Simulation summary

alpha-LiAlO2 [R-3m], at 6 gigapascals / GGA-PBE / mean electron mass: 0.53 electron masses
ordered PbHf0.5Ti0.5O3 [P4mm], -1.5% (100) biaxial strain / PBEsol+U / mean electron mass: 0.32 electron masses